First-principles data

compound, space group, system, method, result
Ag5CuNi8, #38, -, DFT-PBEsol, electronic DOS in a window of about ±0.4 eV centered on the Fermi energy 1.103 states/eV per atom; spin polarisation near the Fermi level -57.01 %; maximum site-projected spin moment 0.585 Bohr magnetons; mixing energy relative to Ni4Cu3 and Ni4Ag3 in the I4/mmm structure 22.02 meV per atom
Sc3Te2S2, #2, "substitutional phosphorus on the sulfur site, site fraction 1/10", HSEsol, electronic DOS in a window of about ±0.4 eV centered on the Fermi energy 0.222 states/eV per atom
IrLaSiP, #129, "substitutional copper on the iridium site, site fraction 1/8", DFT-PBEsol, electronic DOS in a window of about ±0.4 eV centered on the Fermi energy 0.413 states/eV per atom
Hf4MgN5, #87, "neutral nitrogen interstitial, 30-atom host supercell", DFT (r2SCAN), electronic DOS in a window of about ±0.4 eV centered on the Fermi energy 0.176 states/eV per atom
Co3Sc2Si, #194, -, DFT-PBEsol, electronic DOS in a window of about ±0.4 eV centered on the Fermi energy 0.948 states/eV per atom
Al2AuAg, #2, -, DFT (LDA), electronic DOS in a window of about ±0.4 eV centered on the Fermi energy 0.223 states/eV per atom
Pd2Se3, R-3c, "(0001) surface, 10.9 Å film", OFR2, electronic DOS in a window of about ±0.4 eV centered on the Fermi energy 0.506 states/eV per atom
Sn3Ge5, P-43m, "C substituting for Sn, 16.7% C", AM05, electronic DOS in a window of about ±0.4 eV centered on the Fermi energy 0.214 states/eV per atom